CdLi2P2Zn (P-4m2)
functional: DFT (LDA)
LiZnP–LiCdP mixing energy (F-43m endmembers as reference): 9.283 meV/atom